Compound, Method, Remark, Result
"monoclinic As2Te3 (100)/rhombohedral RbDyS2 (11-20) heterointerface, coincidence cell 2", r2SCAN+rVV10 with HSE06 band edges, 4f levels left out, valence band offset (film relative to the substrate) 0.753 eV; conduction band offset (film relative to the substrate) -1.72 eV
rhombohedral NaTlO2 (10-14)/cubic Si (111) heterointerface, r2SCAN+rVV10 with HSE06 band edges, -, valence band offset (film relative to the substrate) -1.88 eV; conduction band offset (film relative to the substrate) -1.17 eV
Fm-3m Pd(111) on R-3c InBO3(10-11), r2SCAN+rVV10, this method failed a lab check: work of separation, work of separation 1.17 J/m²
"cubic Cs (110) covered by tetragonal WSi2 (001), coincidence cell 3", r2SCAN+rVV10, -, work of separation 1.01 J/m²; shortest interatomic distance across the interface 3.48 angstrom; work function difference (film minus the substrate) 2.52 eV